Formula & Symmetry & Method & Result \\
\hline
Na$_5$H$_7$S$_4$O$_{18}$ & #2 & r2SCAN shifted to the HSE06 gap & refractive index n at 32° from [100] (λ = 589 nm) 1.51; n(589 nm) at 24° from the b axis 1.53; refractive index at 589 nm at 15° to the c axis 1.54 \\
Hf$_2$MoO$_4$(PO$_4$)$_2$ & #60 & r2SCAN shifted to the HSE06 gap & refractive index along the a axis at 589 nm 1.77; index of refraction along b at a wavelength of 589 nm 1.79; n (E ∥ c, λ = 589 nm) 1.79 \\
cesium lead fluoride (CsPbF$_5$) & #74 & r2SCAN shifted to the HSE06 gap & refractive index along the a axis at 589 nm 1.48; index of refraction along b at a wavelength of 589 nm 1.52; n (E ∥ c, λ = 589 nm) 1.53 \\
Ba$_2$MgFe$_2$B$_2$P$_4$O$_{18}$ & #1 & r2SCAN+U shifted to the HSE06 gap & refractive index at 589 nm at 21° to the c axis 1.65; n(589 nm) at 45° from the b axis 1.65; refractive index n at 32° from [100] (λ = 589 nm) 1.69 \\
niobium rhodium gallium antimonide (Nb$_2$Rh$_2$GaSb) & #122 & r2SCAN shifted to the HSE06 gap & refractive index at 589 nm (E ⊥ c) 6.25; n (E ∥ c, λ = 589 nm) 6.02 \\
cesium samarium zirconium sulfide (Cs$_2$Sm$_2$ZrS$_6$) & #12 & r2SCAN+rVV10 shifted to the HSE06 gap & refractive index at 589 nm normal to the ab plane 2.25; refractive index along the a axis at 589 nm 2.43; index of refraction along b at a wavelength of 589 nm 2.44 \\
indium gallium chromium sulfide (InGa$_2$CrS$_6$) & #15 & r2SCAN shifted to the HSE06 gap & refractive index n at 29° from [100] (λ = 589 nm) 2.86; refractive index at 589 nm at 40° to the c axis 2.90; n(589 nm) at 11° from the b axis 2.92 \\
C$_{12}$H$_{13}$ClO$_4$ & #2 & r2SCAN+rVV10 shifted to the HSE06 gap & refractive index at 589 nm at 34° to the c axis 1.62; refractive index n at 31° from [100] (λ = 589 nm) 1.84; n(589 nm) at 16° from the b axis 1.99 \\
sodium tantalum oxide (NaTa$_3$O$_8$) & #72 & r2SCAN shifted to the HSE06 gap & refractive index along the a axis at 589 nm 2.28; index of refraction along b at a wavelength of 589 nm 2.23; n (E ∥ c, λ = 589 nm) 2.17 \\
KLiWO4·H2O & Pbca & r2SCAN shifted to the HSE06 gap & refractive index along the a axis at 589 nm 1.71; index of refraction along b at a wavelength of 589 nm 1.73; n (E ∥ c, λ = 589 nm) 1.70 \\
sodium thallium niobium selenide (NaTl$_2$NbSe$_4$) & #82 & r2SCAN+rVV10 shifted to the HSE06 gap & refractive index at 589 nm (E ⊥ c) 3.00; n (E ∥ c, λ = 589 nm) 2.95 \\
C$_4$H$_6$N$_4$O & #14 & r2SCAN+rVV10 shifted to the HSE06 gap & refractive index n at 12° from [100] (λ = 589 nm) 1.68; index of refraction along b at a wavelength of 589 nm 1.75; refractive index at 589 nm at 19° to the c axis 1.90 \\
SmPN3 & C2/c & r2SCAN shifted to the HSE06 gap & index of refraction along b at a wavelength of 589 nm 2.38; refractive index n at 26° from [100] (λ = 589 nm) 2.43; refractive index at 589 nm at 29° to the c axis 2.49 \\
cesium thallium protactinium bromide (CsTl$_2$PaBr$_8$) & #10 & r2SCAN+rVV10 shifted to the HSE06 gap & refractive index n at 17° from [100] (λ = 589 nm) 2.02; refractive index at 589 nm at 39° to the c axis 2.06; index of refraction along b at a wavelength of 589 nm 2.15 \\
HgGaAlTe4 & I-4 & r2SCAN+rVV10 shifted to the HSE06 gap & refractive index at 589 nm (E ⊥ c) 3.56; n (E ∥ c, λ = 589 nm) 3.54 \\
C6H15NO4 & C2 & r2SCAN+rVV10 shifted to the HSE06 gap & refractive index at 589 nm at 28° to the c axis 1.53; refractive index n at 35° from [100] (λ = 589 nm) 1.57; index of refraction along b at a wavelength of 589 nm 1.58 \\
Fe$_2$OF$_3$ & #63 & r2SCAN+U shifted to the HSE06 gap & refractive index along the a axis at 589 nm 1.79; index of refraction along b at a wavelength of 589 nm 1.96; n (E ∥ c, λ = 589 nm) 2.09 \\
Rb2BaThO4 & P2/m & r2SCAN shifted to the HSE06 gap & refractive index at 589 nm at 33° to the c axis 1.81; index of refraction along b at a wavelength of 589 nm 1.87; refractive index n at 13° from [100] (λ = 589 nm) 1.90 \\
CoAsP & P21 & r2SCAN shifted to the HSE06 gap & refractive index n at 41° from [100] (λ = 589 nm) 4.93; index of refraction along b at a wavelength of 589 nm 5.01; refractive index at 589 nm at 16° to the c axis 5.12 \\
mercury tin sulfide (HgSnS) & #156 & r2SCAN+rVV10 shifted to the HSE06 gap & refractive index at 589 nm (E ⊥ c) 3.86; n (E ∥ c, λ = 589 nm) 4.00 \\
C22H24O16Sm2 & P-1 & r2SCAN+rVV10 shifted to the HSE06 gap & refractive index n at 10° from [100] (λ = 589 nm) 1.58; n(589 nm) at 31° from the b axis 1.81; refractive index at 589 nm at 41° to the c axis 1.83 \\
scandium indium chloride (ScIn$_4$Cl$_7$) & #12 & r2SCAN+rVV10 shifted to the HSE06 gap & refractive index at 589 nm at 34° to the c axis 2.21; index of refraction along b at a wavelength of 589 nm 2.22; refractive index n at 49° from [100] (λ = 589 nm) 2.42 \\
potassium silver strontium chloride (KAgSrCl$_4$) & #11 & r2SCAN+rVV10 shifted to the HSE06 gap & index of refraction along b at a wavelength of 589 nm 1.71; refractive index at 589 nm at 39° to the c axis 1.74; refractive index n at 20° from [100] (λ = 589 nm) 1.76 \\
strontium bismuth aluminum selenide (Sr$_2$BiAlSe$_5$) & #36 & r2SCAN+rVV10 shifted to the HSE06 gap & refractive index along the a axis at 589 nm 3.05; index of refraction along b at a wavelength of 589 nm 2.98; n (E ∥ c, λ = 589 nm) 2.97 \\
Rb2PaF7 & C2/c & r2SCAN shifted to the HSE06 gap + spin-orbit coupling & refractive index at 589 nm at 7° to the c axis 1.54; index of refraction along b at a wavelength of 589 nm 1.57; n (λ = 589 nm, E nearly ⊥ bc) 1.57 \\
TlGa2PaCl8 & P2/m & r2SCAN+rVV10 shifted to the HSE06 gap & refractive index at 589 nm at 27° to the c axis 1.95; index of refraction along b at a wavelength of 589 nm 2.11; refractive index n at 46° from [100] (λ = 589 nm) 2.11 \\
Ag(PF6)2 & P-1 & r2SCAN+rVV10 shifted to the HSE06 gap & refractive index at 589 nm at 44° to the c axis 1.43; n(589 nm) at 23° from the b axis 1.59; refractive index at 589 nm at 46° to the c axis 1.60 \\
Rb2TcIBr5 & I4mm & r2SCAN+rVV10 shifted to the HSE06 gap & refractive index at 589 nm (E ⊥ c) 2.27; n (E ∥ c, λ = 589 nm) 2.41 \\
CaIrCl6 & C2/m & r2SCAN+rVV10 shifted to the HSE06 gap & index of refraction along b at a wavelength of 589 nm 1.92; index of refraction at 589 nm almost perpendicular to the ab-plane 2.02; refractive index n at 3° from [100] (λ = 589 nm) 2.27 \\
Bi$_6$O$_7$Cl$_3$F & #62 & r2SCAN shifted to the HSE06 gap & refractive index along the a axis at 589 nm 2.30; index of refraction along b at a wavelength of 589 nm 2.41; n (E ∥ c, λ = 589 nm) 2.30 \\
barium magnesium bismuth antimonide (Ba$_2$MgBiSb) & #36 & r2SCAN+rVV10 shifted to the HSE06 gap & refractive index along the a axis at 589 nm 3.97; index of refraction along b at a wavelength of 589 nm 4.08; n (E ∥ c, λ = 589 nm) 4.22 \\
InTaOBr$_2$Cl$_2$ & #5 & r2SCAN+rVV10 shifted to the HSE06 gap & n (λ = 589 nm, E nearly ⊥ bc) 2.32; index of refraction along b at a wavelength of 589 nm 2.47; refractive index at 589 nm at 6° to the c axis 2.85 \\